r2SCAN + Boltzmann transport with a constant mean free path predicts that KCu4Se3 (space group P4/mmm) (r2SCAN structure) (remark: not checked against measurements) has a transverse orbital magnetoresistance ratio averaged over three axes for field times mean free path of 100 T nm of 0.97 %, a transverse orbital magnetoresistance ratio averaged over three axes for field times mean free path of 1000 T nm of 42 %, an orbital LMR at B × MFP = 100 T nm (mean of three axes) of 0.33 % and an orbital LMR at B × MFP = 1000 T nm (mean of three axes) of 5.1 %.

LAK + Boltzmann transport with a constant mean free path predicts that Ir3Si (space group I4/mcm) (DFT-r2SCAN optimised crystal structure) (remark: not checked against measurements) has a transverse orbital magnetoresistance ratio averaged over three axes for field times mean free path of 100 T nm of 1.8 %, a transverse orbital magnetoresistance ratio averaged over three axes for field times mean free path of 1000 T nm of 44 %, an orbital LMR at B × MFP = 100 T nm (mean of three axes) of 0.69 % and an orbital LMR at B × MFP = 1000 T nm (mean of three axes) of 17 %.

r2SCAN + SOC + Boltzmann transport with a constant mean free path predicts that Mg2Ir5GaB2 (space group P4/mbm) (DFT-r2SCAN optimised crystal structure) (remark: not checked against measurements) has a transverse orbital magnetoresistance ratio averaged over three axes for field times mean free path of 100 T nm of 4.8 %, a transverse orbital magnetoresistance ratio averaged over three axes for field times mean free path of 1000 T nm of 120 %, an orbital LMR at B × MFP = 100 T nm (mean of three axes) of 2.0 % and an orbital LMR at B × MFP = 1000 T nm (mean of three axes) of 42 %.

r2SCAN + Boltzmann transport with a constant mean free path predicts that D022 Al3Hf (space group I4/mmm) (r2SCAN structure) (remark: not checked against measurements) has a transverse orbital magnetoresistance ratio averaged over three axes for field times mean free path of 100 T nm of 0.59 %, a transverse orbital magnetoresistance ratio averaged over three axes for field times mean free path of 1000 T nm of 24 %, an orbital LMR at B × MFP = 100 T nm (mean of three axes) of 0.26 % and an orbital LMR at B × MFP = 1000 T nm (mean of three axes) of 9.2 %.

HSE06 + Boltzmann transport with a constant mean free path predicts that LuNiP (space group P6_3/mmc) (DFT-r2SCAN optimised crystal structure) (remark: not checked against measurements) has a transverse orbital magnetoresistance ratio averaged over three axes for field times mean free path of 100 T nm of 0.61 %, a transverse orbital magnetoresistance ratio averaged over three axes for field times mean free path of 1000 T nm of 17 %, an orbital LMR at B × MFP = 100 T nm (mean of three axes) of 0.11 % and an orbital LMR at B × MFP = 1000 T nm (mean of three axes) of 3.9 %.

LAK + Boltzmann transport with a constant mean free path predicts that YRh2Ge2 (space group I4/mmm) (DFT-r2SCAN optimised crystal structure) (remark: not checked against measurements) has a transverse orbital magnetoresistance ratio averaged over three axes for field times mean free path of 100 T nm of 0.64 %, a transverse orbital magnetoresistance ratio averaged over three axes for field times mean free path of 1000 T nm of 19 %, an orbital LMR at B × MFP = 100 T nm (mean of three axes) of 0.26 % and an orbital LMR at B × MFP = 1000 T nm (mean of three axes) of 10 %.

r2SCAN + SOC + Boltzmann transport with a constant mean free path predicts that LuZn12 (space group I4/mmm) (DFT-r2SCAN optimised crystal structure) (remark: not checked against measurements) has a transverse orbital magnetoresistance ratio averaged over three axes for field times mean free path of 100 T nm of 3.0 %, a transverse orbital magnetoresistance ratio averaged over three axes for field times mean free path of 1000 T nm of 74 %, an orbital LMR at B × MFP = 100 T nm (mean of three axes) of 1.9 % and an orbital LMR at B × MFP = 1000 T nm (mean of three axes) of 31 %.

r2SCAN + Boltzmann transport with a constant mean free path predicts that SrPd4B (space group Pnma) (r2SCAN-relaxed structure, b < a < c) (remark: not checked against measurements) has a transverse orbital magnetoresistance ratio averaged over three axes for field times mean free path of 100 T nm of 3.5 %, a transverse orbital magnetoresistance ratio averaged over three axes for field times mean free path of 1000 T nm of 97 %, an orbital LMR at B × MFP = 100 T nm (mean of three axes) of 2.0 % and an orbital LMR at B × MFP = 1000 T nm (mean of three axes) of 41 %.

HSE06 + Boltzmann transport with a constant mean free path predicts that LiRuGa2 (space group Fm-3m) (DFT-r2SCAN optimised crystal structure) (remark: not checked against measurements) has a transverse orbital magnetoresistance ratio averaged over three axes for field times mean free path of 100 T nm of 0.38 %, a transverse orbital magnetoresistance ratio averaged over three axes for field times mean free path of 1000 T nm of 15 %, an orbital LMR at B × MFP = 100 T nm (mean of three axes) of 0.20 % and an orbital LMR at B × MFP = 1000 T nm (mean of three axes) of 7.3 %.

r2SCAN + SOC + Boltzmann transport with a constant mean free path gives YAu2Si2 (space group I4/mmm) (DFT-r2SCAN optimised crystal structure) (remark: not checked against measurements) a transverse orbital magnetoresistance ratio averaged over three axes for field times mean free path of 100 T nm of 0.77 %, a transverse orbital magnetoresistance ratio averaged over three axes for field times mean free path of 1000 T nm of 23 %, an orbital LMR at B × MFP = 100 T nm (mean of three axes) of 0.61 % and an orbital LMR at B × MFP = 1000 T nm (mean of three axes) of 19 %.

r2SCAN + Boltzmann transport with a constant mean free path gives CsCl-type RuSi (space group Pm-3m) (DFT-r2SCAN optimised crystal structure) (remark: not checked against measurements) a transverse orbital magnetoresistance ratio averaged over three axes for field times mean free path of 100 T nm of 2.6 %, a transverse orbital magnetoresistance ratio averaged over three axes for field times mean free path of 1000 T nm of 55 %, an orbital LMR at B × MFP = 100 T nm (mean of three axes) of 2.0 % and an orbital LMR at B × MFP = 1000 T nm (mean of three axes) of 27 %.

r2SCAN + SOC + Boltzmann transport with a constant mean free path gives AuTe2Cl (space group Cmcm) (geometry optimized at the r²SCAN level, axis convention a < c < b) (remark: not checked against measurements; without dispersion, so weakly bound layers or chains may lie too far apart; its Fermi surface is small, so slight doping could change this greatly) a transverse orbital magnetoresistance ratio averaged over three axes for field times mean free path of 100 T nm of 2.8 %, a transverse orbital magnetoresistance ratio averaged over three axes for field times mean free path of 1000 T nm of 160 %, an orbital LMR at B × MFP = 100 T nm (mean of three axes) of 1.7 % and an orbital LMR at B × MFP = 1000 T nm (mean of three axes) of 46 %.